HgSiO3 (I-4) by r2SCAN0 => net moment 0.0 μB per atom
poly(triazine imide) (C2HN3) (P6_3/mcm) by r2SCAN+rVV10 => density 1.64 g/cm³, energy above competing phases 90 meV/atom, cohesive energy 5.38 eV/atom
alpha-diboron trioxide (P3_121) by strained cells' stresses (r2SCAN) => longitudinal modulus, as AMSET was given it 118 GPa
SbTeI (antimony telluride iodide) (R-3) by HSE06+D3 => theoretical least direct gap 1.30 eV, density 5.50 g/cm³, energy above competing phases 70 meV/atom [measured: SbTeI (orthorhombic): density 5.96 g/cm³ (X-ray density)]